Calculated properties

CuSn2 [Fm-3m]
functional: DFT (LDA)
energy of formation: 0.01 eV per atom

Ba2SrCaS4 [Cmmm]
functional: DFT-PBEsol
energy of formation: -2.12 eV per atom

Fr2 I6 In1 Sc1 [Fm3̄m]
functional: SOGGA11
energy of formation: -1.15 eV per atom

Ga3Al2PAs4 [R3m]
functional: LAK
remark: doubtful: it includes the strain energy of another functional's geometry
energy of formation: -0.53 eV per atom

As1 Cu1 Y1 [P6̄m2]
functional: SCAN
remark: doubtful: it includes the strain energy of another functional's geometry
energy of formation: -1.04 eV per atom

Cd5 Mg2 S7 [R3m]
functional: DFT (r2SCAN)
energy of formation: -1.06 eV per atom

Al5 P4 Sb1 [I4̄m2]
functional: N12
energy of formation: -0.37 eV per atom

Ge2 Mo5 Si3 [P4/mmm]
functional: DFT (LDA)
remark: doubtful: it includes the strain energy of another functional's geometry
energy of formation: -0.07 eV per atom

Sr2Ca2Ru4Si3Ge [I4mm]
functional: optB88-vdW
remark: doubtful: it includes the strain energy of another functional's geometry
energy of formation: -0.59 eV per atom

N2 Na2 Si1 [C2/m]
functional: RPA@r²SCAN
energy of formation: -0.21 eV per atom

Ca1 Co1 Ge1 Si2 [I4mm]
functional: hybrid DFT (HSE06)
energy of formation: -0.32 eV per atom

Au1 Rh1 Sc2 [P4/mmm]
functional: DFT (r2SCAN)
energy of formation: -0.96 eV per atom

Br2 O1 Sr2 [Ibam]
functional: DFT (r2SCAN)
energy of formation: -2.76 eV per atom

H6 K2 Na1 Rh1 [P3̄m1]
functional: rev-vdW-DF2
energy of formation: -0.34 eV per atom

B4 Nb2 Ti1 [Immm]
functional: PET-OMAD-S (machine-learned potential)
energy of formation: -0.95 eV per atom

B1 In1 P1 Sb1 [R3m]
functional: vdW-DF-cx
remark: doubtful: it includes the strain energy of another functional's geometry
energy of formation: 0.22 eV per atom